Compound	Space group	System	Functional	Remark	Result
near-interface Si_Hf in an a-HfO2/a-SiO2 stack	-	a-HfO2 side, 0.3 Å from interface 2, site with 7 O nearest neighbors	DFT-HSE06	one site in one model; shallow levels aren't counted	energetically favored charge state with the Fermi level at the top of the valence band of amorphous HfO2 2 e; defect charge state with the Fermi level at the conduction band edge of amorphous HfO2 -2 e
amorphous In2O3	-	12 O atoms (those within 4 Å of the defect) at an O vacancy (charge +2; the missing O was bonded to 3 In; nearest metals In at 2.2 Å, In at 2.4 Å, In at 2.6 Å, In at 3.0 Å and In at 3.4 Å)	DFT-r2SCAN	not checked against measurements; a learned potential made the glass; without the cell's charged background, about 0.2 eV higher per unit of positive charge	mean initial-state ΔE_B(O 1s) relative to the same atoms with no defect 0.18 eV
amorphous multicomponent oxide with In, Ga and Zn cations in a mole ratio of 4:1:1	-	O atom (bonded to 1 In, 1 Ga and 1 Zn; to 1 In, 1 Ga and 2 Zn without the defect; 3.91 Å from the defect) at interstitial H (charge +1; as a hydroxyl; nearest metals Ga at 2.3 Å, Ga at 2.6 Å, In at 2.7 Å, Zn at 3.2 Å and In at 3.2 Å)	DFT-r2SCAN	such values missed their lab check; a learned potential made the glass	oxygen-17 quadrupolar coupling C_Q -2.88 MHz; η_Q 0.81
AlN(10-10) with all Al on-top sites singly occupied by NH2 and all N on-top sites by H	-	band of the Al-N stretch of NH2 bonded to Al (one mode per cell) at the reacting site after the step N-H* + Hf(NEtMe)4 → N-Hf(NEtMe)3* + HNEtMe, supercell cross-section 0.9 nm²	rev-vdW-DF2	not checked against measurements; the product may have lower forms	absolute IR intensity A per cell (E-field perpendicular to the surface) 10 km/mol
vitreous Na2Si2O5	-	one triplet O2 molecule	PBE0-D3(BJ) on r2SCAN+rVV10 geometries	not checked against measurements; a learned potential made the glass; the search can miss sites where the gas takes an electron or reacts	incorporation energy at the lowest-energy site (relative to the isolated gas species, negative if bound, median of 5 supercells) 0.06 eV
reaction Mo(PhMe)2* → Mo(cyclo[C(CH2)CHCHCHCHCH])(PhMe)* + H* on Mo(110) precovered with 9.1 H per nm²	-	cell cross-section 1.75 nm^2	RPBE//rev-vdW-DF2	-	ΔE_a,app (covered − clean), with gas-phase reference states 0.26 eV
HfO2(001) (monoclinic, hydroxylated, bridging OH at 7.6 nm⁻²)	-	Cl atom (in Cl4Ta; bonded to Ta, and to Hf of the surface) of the adsorbed product of the step O-H* + TaCl5 → O-TaCl4* + HCl, adsorbed at a surface density of 0.95 × 10¹⁴ per cm²	PBEsol ΔSCF on r2SCAN+rVV10 geometries	not checked against measurements; the product may have lower forms	core-level Cl 2p3/2 binding-energy shift relative to Cl bonded to Ta in gaseous TaCl5, a mean over 5 such atoms -2.08 eV
C dangling bond (backed by three Si, a C adatom over a second-layer C) with B in place of the C near the interface of SiO2 on the polar faces of 4H-SiC	-	0.4 Å deep in amorphous SiO2 measured from interface 1, SiO2 on the (0001) Si face of 4H-SiC	DFT-HSE06	one site in one model	total spin magnetization in charge state 0 0.00 Bohr magnetons; shortest bond length of the B atom, to C, charge state 0 1.821 Å; IAO charge of the B atom, charge state 0 -0.57 e
reaction Cu(acac)2(g) + 3/2 [AlI3]2(g) + 5/2 H2(g) → CuAl(s) + 2 Al(acac)I2(g) + 5 HI(g)	-	acac: acetylacetonate	r2SCAN+rVV10//rev-vdW-DF2	this method missed its lab check, putting depositions too far uphill	reaction energy (electronic) 0.40 eV; reaction free energy at 200 °C with each gas at 1 bar -1.14 eV; reaction free energy at 300 °C with each gas at 1 bar -1.42 eV; reaction free energy at 400 °C with each gas at 1 bar -1.69 eV
amorphous multicomponent oxide with In, Ga and Zn cations in a mole ratio of 1:3:2	-	O atom (bonded to 1 Ga and 2 Zn; to 1 Ga and 3 Zn without the defect; 3.72 Å from the defect) at interstitial H (charge -1; as H on metal; nearest metals Ga at 1.6 Å, Zn at 2.3 Å, Zn at 2.4 Å, Ga at 2.7 Å and Zn at 3.1 Å)	DFT-r2SCAN	such values missed their lab check; a learned potential made the glass; usually not the lowest form at this charge	oxygen-17 quadrupolar coupling C_Q 3.89 MHz; η_Q 0.14
Ge-I	-	P–Al complex (P_Ge–Al_Ge), C3v-symmetric defect of charge 0, computed at the measured unit-cell dimensions	RPBE	-	average distance between the defect P and its 3 neighbouring Ge atoms in a supercell of 64 lattice sites sampled at a single k-point 2.404 Å; Al–P bond length at the defect (64-site supercell, single k-point) 2.398 Å
3C-SiC	F-43m	S on C's site, charge +1, 1 unpaired electron	DFT-r2SCAN	sensitive to a small gap between the defect's levels	stretching force constant between sulfur and each of its 4 nearest silicon atoms 7.4 eV/Å²